DFT results

PBEsol gives InGaPSb [#156] a calculated band gap of 0.00 eV.
revTPSS gives InTlF<sub>6</sub> [#148] (remark: doubtful) a directionally averaged hole effective mass (harmonic mean) of 2.202 m_e.
r²SCAN gives La<sub>3</sub>PtGa<sub>5</sub> [#189] a density of states N(E) averaged over approximately E<sub>F</sub> ± 0.2 eV of 0.397 states/eV per atom.
LDA (VWN) predicts that Al<sub>2</sub>GaSb<sub>2</sub>As [#107] has a density of states N(E) averaged over approximately E<sub>F</sub> ± 0.2 eV of 0.519 states/eV per atom.